crystal & symmetry & method & result \\
\hline
V$_{4}$CrCo & P4/mmm & r²SCAN & imaginary part of the interband dielectric function at 0.5 eV 74; imaginary part of the interband dielectric function at 0.75 eV 50; imaginary part of the interband dielectric function at 1 eV 33; imaginary part of the interband dielectric function at 1.25 eV 36; imaginary part of the interband dielectric function at 1.5 eV 37; imaginary part of the interband dielectric function at 2 eV 29 \\
Au$_{5}$ZnGa & Cmcm & r²SCAN & imaginary part of the interband dielectric function at 0.5 eV 61; imaginary part of the interband dielectric function at 0.75 eV 53; imaginary part of the interband dielectric function at 1 eV 42; imaginary part of the interband dielectric function at 1.25 eV 30; imaginary part of the interband dielectric function at 1.5 eV 23; imaginary part of the interband dielectric function at 2 eV 15 \\
Cu$_{3}$Al & P4/mmm & r²SCAN & imaginary part of the interband dielectric function at 0.5 eV 27; imaginary part of the interband dielectric function at 0.75 eV 24; imaginary part of the interband dielectric function at 1 eV 26; imaginary part of the interband dielectric function at 1.25 eV 14; imaginary part of the interband dielectric function at 1.5 eV 9.1; imaginary part of the interband dielectric function at 2 eV 4.7 \\
Sc$_{3}$PdAl$_{3}$Si$_{2}$ & P-62m & r²SCAN & imaginary part of the interband dielectric function at 0.5 eV 34; imaginary part of the interband dielectric function at 0.75 eV 16; imaginary part of the interband dielectric function at 1 eV 23; imaginary part of the interband dielectric function at 1.25 eV 23; imaginary part of the interband dielectric function at 1.5 eV 23; imaginary part of the interband dielectric function at 2 eV 23 \\
CaIrZnIn & C2/m & r²SCAN & imaginary part of the interband dielectric function at 3 eV 11; imaginary part of the interband dielectric function at 5 eV 4.9 \\
Zr$_{2}$TiNiIr$_{2}$Al$_{3}$ & Amm2 & r²SCAN & imaginary part of the interband dielectric function at 0.5 eV 31; imaginary part of the interband dielectric function at 0.75 eV 29; imaginary part of the interband dielectric function at 1 eV 43; imaginary part of the interband dielectric function at 1.25 eV 48; imaginary part of the interband dielectric function at 1.5 eV 35; imaginary part of the interband dielectric function at 2 eV 23 \\
Ti$_{4}$CuZnC$_{2}$ & P-6m2 & r²SCAN & imaginary part of the interband dielectric function at 3 eV 16; imaginary part of the interband dielectric function at 5 eV 8.3 \\
Bi$_{2}$SbSe$_{4}$ & C2/m & r²SCAN+rVV10 & imaginary part of the interband dielectric function at 0.5 eV 7.7; imaginary part of the interband dielectric function at 0.75 eV 7.9; imaginary part of the interband dielectric function at 1 eV 12; imaginary part of the interband dielectric function at 1.25 eV 16; imaginary part of the interband dielectric function at 1.5 eV 14; imaginary part of the interband dielectric function at 2 eV 16 \\
Y$_{2}$Cu$_{3}$AuGa$_{4}$ & P-4m2 & r²SCAN & imaginary part of the interband dielectric function at 3 eV 8.5; imaginary part of the interband dielectric function at 5 eV 8.5 \\
Hf$_{4}$AuSi$_{4}$ & C2/m & r²SCAN & imaginary part of the interband dielectric function at 3 eV 15; imaginary part of the interband dielectric function at 5 eV 12 \\
Ra$_{2}$EuWO$_{6}$ & Fm-3m & r²SCAN & imaginary part of the interband dielectric function at 0.5 eV 10; imaginary part of the interband dielectric function at 0.75 eV 5.3; imaginary part of the interband dielectric function at 1 eV 4.4; imaginary part of the interband dielectric function at 1.25 eV 5.6; imaginary part of the interband dielectric function at 1.5 eV 0.34; imaginary part of the interband dielectric function at 2 eV 0.00 \\
Ni$_{3}$IrGe$_{2}$ & Pmc2$_{1}$ & r²SCAN & imaginary part of the interband dielectric function at 0.5 eV 55; imaginary part of the interband dielectric function at 0.75 eV 52; imaginary part of the interband dielectric function at 1 eV 42; imaginary part of the interband dielectric function at 1.25 eV 36; imaginary part of the interband dielectric function at 1.5 eV 28; imaginary part of the interband dielectric function at 2 eV 20 \\
CaPtIn$_{6}$ & P4/mmm & r²SCAN & imaginary part of the interband dielectric function at 0.5 eV 66; imaginary part of the interband dielectric function at 0.75 eV 37; imaginary part of the interband dielectric function at 1 eV 26; imaginary part of the interband dielectric function at 1.25 eV 27; imaginary part of the interband dielectric function at 1.5 eV 26; imaginary part of the interband dielectric function at 2 eV 31 \\
Cr$_{2}$MnAl & P4mm & r²SCAN & imaginary part of the interband dielectric function at 3 eV 19; imaginary part of the interband dielectric function at 5 eV 8.7 \\
YRhZnSi$_{2}$ & I-4m2 & r²SCAN & imaginary part of the interband dielectric function at 3 eV 13; imaginary part of the interband dielectric function at 5 eV 8.5 \\
SrPt$_{2}$Bi$_{2}$ & P4/nmm & r²SCAN+rVV10 & imaginary part of the interband dielectric function at 3 eV 10; imaginary part of the interband dielectric function at 5 eV 8.3 \\
Rh3PtBi4 & P2/m & r²SCAN & imaginary part of the interband dielectric function at 3 eV 14; imaginary part of the interband dielectric function at 5 eV 7.0 \\
Ba$_{2}$PdZn$_{4}$Si$_{3}$ & P-4m2 & r²SCAN & imaginary part of the interband dielectric function at 3 eV 17; imaginary part of the interband dielectric function at 5 eV 7.1 \\
Sn$_{4}$SbAs$_{5}$ & I4/mmm & r²SCAN & imaginary part of the interband dielectric function at 3 eV 11; imaginary part of the interband dielectric function at 5 eV 1.8 \\
YFe$_{5}$B$_{2}$ & Immm & r²SCAN & imaginary part of the interband dielectric function at 0.5 eV 52; imaginary part of the interband dielectric function at 0.75 eV 41; imaginary part of the interband dielectric function at 1 eV 36; imaginary part of the interband dielectric function at 1.25 eV 32; imaginary part of the interband dielectric function at 1.5 eV 27; imaginary part of the interband dielectric function at 2 eV 22 \\
MgPt$_{2}$Ag & I4/mmm & r²SCAN & imaginary part of the interband dielectric function at 0.5 eV 41; imaginary part of the interband dielectric function at 0.75 eV 21; imaginary part of the interband dielectric function at 1 eV 20; imaginary part of the interband dielectric function at 1.25 eV 20; imaginary part of the interband dielectric function at 1.5 eV 19; imaginary part of the interband dielectric function at 2 eV 14 \\
Ca$_{2}$NiAl$_{4}$Si$_{2}$ & I4/mmm & r²SCAN & imaginary part of the interband dielectric function at 0.5 eV 19; imaginary part of the interband dielectric function at 0.75 eV 18; imaginary part of the interband dielectric function at 1 eV 14; imaginary part of the interband dielectric function at 1.25 eV 8.7; imaginary part of the interband dielectric function at 1.5 eV 9.2; imaginary part of the interband dielectric function at 2 eV 20 \\
Y3MgRhIr2Sn2 & Amm2 & r²SCAN & imaginary part of the interband dielectric function at 3 eV 14; imaginary part of the interband dielectric function at 5 eV 8.7 \\
MgPt$_{2}$B & P6$_{2}$22 & r²SCAN & imaginary part of the interband dielectric function at 0.5 eV 79; imaginary part of the interband dielectric function at 0.75 eV 34; imaginary part of the interband dielectric function at 1 eV 17; imaginary part of the interband dielectric function at 1.25 eV 20; imaginary part of the interband dielectric function at 1.5 eV 21; imaginary part of the interband dielectric function at 2 eV 13 \\
HfPd$_{14}$In & P4/mmm & r²SCAN & imaginary part of the interband dielectric function at 0.5 eV 73; imaginary part of the interband dielectric function at 0.75 eV 59; imaginary part of the interband dielectric function at 1 eV 46; imaginary part of the interband dielectric function at 1.25 eV 33; imaginary part of the interband dielectric function at 1.5 eV 28; imaginary part of the interband dielectric function at 2 eV 19 \\
LaCu$_{2}$Zn & P6$_{3}$/mmc & r²SCAN & imaginary part of the interband dielectric function at 0.5 eV 66; imaginary part of the interband dielectric function at 0.75 eV 59; imaginary part of the interband dielectric function at 1 eV 23; imaginary part of the interband dielectric function at 1.25 eV 14; imaginary part of the interband dielectric function at 1.5 eV 23; imaginary part of the interband dielectric function at 2 eV 12 \\
ZnGa5Al6 & C2/m & r²SCAN & imaginary part of the interband dielectric function at 3 eV 5.2; imaginary part of the interband dielectric function at 5 eV 1.0 \\
Mg$_{2}$RhGe$_{2}$ & P4/mbm & r²SCAN & imaginary part of the interband dielectric function at 3 eV 20; imaginary part of the interband dielectric function at 5 eV 10 \\
Pt$_{4}$In & I4/m & r²SCAN & imaginary part of the interband dielectric function at 3 eV 11; imaginary part of the interband dielectric function at 5 eV 5.7 \\
Ca$_{2}$Pd$_{3}$AuSi$_{4}$ & P-4m2 & r²SCAN & imaginary part of the interband dielectric function at 0.5 eV 52; imaginary part of the interband dielectric function at 0.75 eV 33; imaginary part of the interband dielectric function at 1 eV 23; imaginary part of the interband dielectric function at 1.25 eV 20; imaginary part of the interband dielectric function at 1.5 eV 17; imaginary part of the interband dielectric function at 2 eV 11 \\
Ba2MgIn2Sb4 & C2/m & r²SCAN+rVV10 & imaginary part of the interband dielectric function at 0.5 eV 8.1; imaginary part of the interband dielectric function at 0.75 eV 7.9; imaginary part of the interband dielectric function at 1 eV 8.4; imaginary part of the interband dielectric function at 1.25 eV 7.8; imaginary part of the interband dielectric function at 1.5 eV 6.3; imaginary part of the interband dielectric function at 2 eV 11 \\
SrZnIn3 & Cmcm & r²SCAN & imaginary part of the interband dielectric function at 3 eV 16; imaginary part of the interband dielectric function at 5 eV 3.7 \\